formula, space group, case, method, remark, result
Ga-Zn-O in the amorphous phase (Ga:Zn at. ratio 5:1), -, "H atom (neighbours Ga at 1.74 Å (which has 4 O), Zn at 1.74 Å (3 O); nearest O at 2.52 and 2.54 Å) at an O vacancy holding one H (charge 0; as H on metal; the missing O was bonded to 2 Ga and 2 Zn; nearest metals Zn at 1.8 Å, Ga at 1.9 Å, Ga at 2.0 Å, Zn at 2.2 Å and Ga at 3.3 Å)", LAK on r²SCAN geometries, not checked against measurements; a learned potential made the glass; it may ionize in a larger cell; this form is never the stable one in HSE06, ¹H Fermi contact hyperfine coupling 103 MHz; ¹H hyperfine coupling tensor principal component (smallest in magnitude) 96.0 MHz; principal value of A(¹H) with the second-largest magnitude 100 MHz; largest-magnitude principal value of the ¹H hyperfine tensor 113 MHz
aqueous cleavage of the Si-H bond of SiH(NH2)2-H (a cluster model of hydrogen-rich nitride or polysilazane) by water, -, associative reaction in pure water with 3 more waters included explicitly, ωB97M-V/C-PCM//B3LYP-D4, this method missed its lab check, "complexation free energy at 25 °C (reactant complex minus separated reactants) 19.6 kJ mol⁻¹; free energy of TS1 (Si–O formation with H transfer) relative to the isolated reactants at 25 °C 76.4 kJ mol⁻¹; ΔG of the first intermediate (adduct) vs. separated reactants at 25 °C 59.0 kJ mol⁻¹; Gibbs free energy of the second intermediate (adduct) relative to the separated reactants at 25 °C -8.4 kJ mol⁻¹; ΔG(TS3, 2 H transfers) vs. separated reactants at 25 °C 25.7 kJ mol⁻¹; Gibbs free energy change for forming the third intermediate (adduct) from the isolated reactants at 25 °C -16.8 kJ mol⁻¹"
m-hafnia, -, "Ni_i, total magnetic moment 1 μB for q = -1 and 0 μB for q = -2", HSE06 + one-dimensional multiphonon theory, "one charge is never the lowest (negative U); a lower electronic state was found; one vibration describes it poorly; such values missed their lab check badly, and real capture can be far faster", "direct NMP electron capture cross section, 300 K, charge state -1 2.8e-20 cm²; direct NMP electron capture cross section, 150 K, charge state -1 4.7e-24 cm²; direct NMP electron capture cross section, 450 K, charge state -1 8.5e-19 cm²; electron capture coefficient Cn at room temperature by direct multiphonon capture, initial charge state -1 2.6e-13 cm³/s; Eσ for electron capture near 300 K, initial charge state q = -1 0.25 eV"
"InGaZnO4 (amorphous, quench rate = 3 K/ps)", -, "O atom (neighbours In at 2.03 Å (which has 5 O), In at 2.13 Å (5 O), In at 2.20 Å (6 O); 2.76 Å from the defect) at an O vacancy (charge +2; the missing O was bonded to 1 In and 1 Ga; nearest metals In at 2.3 Å, Zn at 2.9 Å, Ga at 3.1 Å, In at 3.2 Å and In at 3.3 Å)", r²SCAN ΔSCF, "not checked against measurements; a learned potential made the glass; includes a lasting rearrangement of the glass; without the cell's charged background, about 0.2 eV higher per unit of positive charge", XPS chemical shift ΔEb of the O 1s level relative to its mean in the defect-free film -0.15 eV
In-Zn-O in the amorphous phase (In:Zn at. ratio 1:2), -, "O atom (bonded to 1 In and 3 Zn; 3.30 Å from the defect) at an O vacancy with one H 2.9 Å away (charge -1; as H on metal; the missing O was bonded to 1 In and 3 Zn; the metals nearest to the vacant site are Zn at 1.5 Å, Zn at 1.6 Å, Zn at 1.9 Å, In at 2.7 Å and In at 2.9 Å)", LAK on r²SCAN geometries, "such values missed their lab check; a learned potential made the glass; metals trap two of the electrons, and in HSE06 such forms are almost never as stable as charge +1", oxygen-17 quadrupolar coupling C_Q -1.79 MHz
silicon carbodiimide nitride, Aea2, "Ar_i, μi = μi(pure element) for every species", HSE06, a lower state may be missing; not checked against measurements, E_form (EF at midgap) 1.34 eV; preferred defect charge q with the electron chemical potential at mid-gap 0.00 e; ΔEf(q = 0) with the Fermi energy at the VBM 1.34 eV; ΔEf(q = -2) with the Fermi energy at the VBM 10.72 eV; ΔEf(q = -4) with the Fermi energy at the VBM 21.71 eV
In-Ga-O in the amorphous phase (In:Ga at. ratio 3:1), -, "O atom (bonded to 2 In and 1 Ga; 3.70 Å from the defect) at interstitial H (charge -1; as a hydroxyl; nearest metals Ga at 2.4 Å, In at 2.6 Å, In at 2.7 Å, In at 2.8 Å and In at 2.9 Å)", r²SCAN, "such values missed their lab check; a learned potential made the glass; metals trap two of the electrons, and in HSE06 such forms are almost never as stable as charge +1; includes a lasting rearrangement of the glass", oxygen-17 quadrupolar coupling C_Q 4.90 MHz; electric field gradient asymmetry parameter 0.13
dissociation of SiI3N(CH3)2* into SiI2N(CH3)2* and I* on the Si-terminated HfSi(210) surface (lattice parameters b < c < a), -, -, optB88-vdW//rev-vdW-DF2, not checked against measurements; an adsorbate has partly split, "energy change of the surface reaction, each species adsorbed on its own -1.16 eV"
"ZrO2:Be (Pca2₁, 3.12% cation-site substitution, 1.56% of O sites vacant for charge balance)", -, "(001) film with εxx = εyy = 0% in the film plane, one Zr31BeO63 SQS supercell, all polar units switched together via the tetragonal phase", r²SCAN, the same calculation in r2SCAN+rVV10 missed its lab check; real films switch at far lower fields, "intrinsic Ec from the steepest slope of the path (forward) 8.2 MV/cm; intrinsic coercive field from the maximum slope of the switching path, backward 18.0 MV/cm"
gaseous YCl3(NCMe), -, name: (acetonitrile)trichloroyttrium, B2GP-PLYP-D3(BJ)//ωB97X-D3(BJ), not checked against measurements, adiabatic electron affinity EA_ad (anion undergoes rearrangement) 1.40 eV; vertical detachment energy (VDE) of the structurally rearranged anion 3.35 eV
In-Ga-O in the amorphous phase (In:Ga at. ratio 1:5), -, "O atom (bonded to 1 In and 2 Ga; 3.00 Å from the defect) at interstitial H (charge -1; as a hydroxyl; nearest metals Ga at 2.4 Å, In at 2.6 Å, Ga at 2.6 Å, Ga at 2.9 Å and In at 3.2 Å)", r²SCAN, "not checked against measurements; a learned potential made the glass; metals trap two of the electrons, and in HSE06 such forms are almost never as stable as charge +1; includes a lasting rearrangement of the glass; without the cell's charged background, about 0.2 eV higher per unit of positive charge; with the core hole its sign may differ", "O 1s BE shift (initial state only) vs. mean O BE of the defect-free film 0.26 eV; O 1s BE shift (initial state only, same atom, defective minus pristine) -0.44 eV"
sapphire (aluminum oxide), -, "La_Al–O_i pair, most stable geometry for each charge state", DD-r²SCAN, not checked against measurements, lowest eigenvalue of the elastic dipole tensor in charge state 0 (positive for lattice expansion) 29.9 eV; middle principal value of the elastic dipole tensor Pij at q = 0 (positive = expands the crystal) 48.9 eV; largest principal value of the elastic dipole tensor in charge state 0 (positive for lattice expansion) 59.5 eV
C-type (bixbyite) In2O3(111) without adsorbates, -, "C atom (bonded to 3 H and C; 1.5 Å above the adsorbate-free surface's top heavy atom) of intact adsorbed Hf(NEtMe)4, adsorption density 0.56 nm⁻²", r²SCAN on r²SCAN+rVV10 geometries, -, "Bader charge on C in the ground state -0.02 e; Bader charge on C in the core-hole state, including the charge of the hole -1.14 e; adsorbate's uptake of Bader electrons in response to core ionisation (overstates the charge transfer) 0.14"
"loss of one H atom from adsorbed HCN to the Rh(100) surface, leaving CN* and H*", -, -, RPBE//rev-vdW-DF2, not checked against measurements, "energy change of the surface reaction, each species adsorbed on its own -0.06 eV"
gas-phase ligand exchange between RhCl(CO)2 and In(CH3)3 to form Rh(CH3)(CO)2 and In(CH3)2Cl, -, -, ωB97X-D3(BJ), -, "ΔrS(298 K, 1 bar) -2.7 J/(mol K); zero-point energy correction to the reaction enthalpy 1.0 kJ mol⁻¹"
In-Zn-O in the amorphous phase (In:Zn at. ratio 1:3), -, "81 O atoms, pristine, quenched model 6", r²SCAN, not checked against measurements; a learned potential made the glass, "width (standard deviation) of the distribution of initial-state 1s shifts over oxygen atoms 0.30 eV; lowest O 1s core-electron binding energy (CEBE) shift from the site average in the initial-state picture -0.73 eV; ΔBE_max(O 1s) (initial-state approximation, referenced to the site average) 0.81 eV"